Computed values

Ba7Be2O6Te3 (R-3m) | an independent-particle absorption spectrum (r2SCAN, shifted to HSE06's gap) | birefringence at 589 nm: 0.033 | refractive index at 589 nm: 2.16 | calculated height of the onset of absorption above the band gap: 0.18 eV
BaSn2S5 (Fd-3m) | an independent-particle absorption spectrum (r2SCAN+rVV10, shifted to HSE06's gap) | birefringence at 589 nm: 0.000